Simulation summary

- AlB2-type VB2 [P6/mmm, no. 191]: r2SCAN mass per unit volume 5.18 g/cm^3, energy relative to competing phases -61 meV/atom, cohesive energy 6.46 eV atom⁻¹, DOS at the Fermi level 0.39 per eV per atom [expt.: density = 5.1 g/cm³ (hexagonal, X-ray), cohesive energy = 438.2 kcal/mol (derived from the formation enthalpy)]
- LuPrSe3 [Cmcm, no. 63]: r2SCAN+rVV10 mass per unit volume 7.06 g/cm^3, energy relative to competing phases -8 meV/atom
- Ir2Ho2Si [Immm, no. 71]: r2SCAN mass per unit volume 12.76 g/cm^3, energy relative to competing phases 55 meV/atom, DOS at the Fermi level 0.66 per eV per atom
- Pd2Rh [P-3m1, no. 164]: r2SCAN mass per unit volume 11.88 g/cm^3, energy relative to competing phases 57 meV/atom, cohesive energy 4.48 eV atom⁻¹, DOS at the Fermi level 1.16 per eV per atom
- MgCd3S4 [Pmn21]: r2SCAN+rVV10 mass per unit volume 4.18 g/cm^3, energy relative to competing phases 12 meV/atom, cohesive energy 3.26 eV atom⁻¹
- Bi4AgTe7 [P-3m1, no. 164]: r2SCAN+rVV10 mass per unit volume 7.70 g/cm^3, energy relative to competing phases 27 meV/atom, cohesive energy 2.76 eV atom⁻¹, DOS at the Fermi level 0.56 per eV per atom
- ZnHg2O3 [Cmc2_1, no. 36]: r2SCAN mass per unit volume 9.26 g/cm^3, energy relative to competing phases 115 meV/atom, cohesive energy 2.52 eV atom⁻¹, DOS at the Fermi level 0.02 per eV per atom
- Ti2HfN [C2/m, no. 12]: r2SCAN mass per unit volume 7.93 g/cm^3, energy relative to competing phases 80 meV/atom, cohesive energy 6.17 eV atom⁻¹, DOS at the Fermi level 0.53 per eV per atom
- AlPdSc2 [Fm-3m, no. 225]: r2SCAN mass per unit volume 4.92 g/cm^3, energy relative to competing phases 68 meV/atom, cohesive energy 4.58 eV atom⁻¹, DOS at the Fermi level 0.57 per eV per atom
- K3HoP2O8 [P2_1/m, no. 11]: r2SCAN mass per unit volume 4.07 g/cm^3, energy relative to competing phases -40 meV/atom
- ZnPd2Zr [Pmmn, no. 59]: r2SCAN mass per unit volume 9.55 g/cm^3, energy relative to competing phases -19 meV/atom, cohesive energy 4.54 eV atom⁻¹, DOS at the Fermi level 0.50 per eV per atom
- Cu3CaS3 [R-3, no. 148]: r2SCAN mass per unit volume 4.34 g/cm^3, energy relative to competing phases 33 meV/atom, cohesive energy 4.09 eV atom⁻¹, DOS at the Fermi level 0.60 per eV per atom